Z phase (NbCrN) (+2% [001] uniaxial strain) was studied in HISS, where its theoretical energy band gap equals 0.00 eV.
Within HSE06, GaAl4N2As3 [R3m] (-0.75% biaxial strain in the (0001) plane) is found to have a theoretical energy band gap of 0.00 eV.
SrZrSi2O7 [C2] (-1% biaxial strain in the (001) plane) was studied in PBEsol, where its theoretical energy band gap equals 4.79 eV.
Within PBEsol0, orthorhombic LaCuO2 [#51] is found to have a theoretical energy band gap of 2.17 eV.
Within HISS, rhombohedral In5P3Sb2 [#160] is found to have a theoretical energy band gap of 0.31 eV.
hexagonal NbIrLi [#189] (at the lattice parameters of NbIrZn) was studied in MS2, where its theoretical energy band gap equals 0.00 eV.
Within rVV10, trigonal HgGaSTe [#164] is found to have a theoretical energy band gap of 0.00 eV.
Within r2SCAN, orthorhombic SrLaFe [#63] is found to have a theoretical energy band gap of 0.00 eV.
Within HSE06+D3(BJ), tetragonal Au2BrI [#113] (+0.5% [110] uniaxial strain) (remark: doubtful: it relaxed to a cell whose proportions differ from the given one's by over 8%) is found to have a theoretical energy band gap of 2.67 eV.
Within evGW0@r2SCAN, triclinic CsYIn2I4Br2 [#1] is found to have a theoretical energy band gap of 4.04 eV.
orthorhombic Na3HF2 [#71] (-0.8% [001] uniaxial strain) was studied in HSE06, where its theoretical energy band gap equals 5.93 eV.
Within HSEsol, cubic NiS2 [#205] (at the lattice parameters of AgS2) is found to have a theoretical energy band gap of 1.36 eV. As measured, unstrained NiS2 (vaesite, Pa-3) has a band gap of 0.27 eV (300 K, approximate value).
orthorhombic CsSnBr3 was studied in HSE06, where its theoretical energy band gap equals 3.18 eV.
Within DD-RSH-CAM+SOC, corundum-type In2O3 (+1.5% biaxial strain in (11-20), no Poisson relaxation) is found to have a theoretical energy band gap of 3.51 eV. When unstrained In2O3 (corundum type, R-3c) is measured, the band gap is 3.0 eV (approximate).
monoclinic ScInGa2N4 [#10] was studied in MN15-L, where its theoretical energy band gap equals 1.46 eV.
rhombohedral CsNbBr6 [#166] (at the lattice parameters of CsNbCl6) was studied in DD-r2SCANH, where its theoretical energy band gap equals 2.43 eV.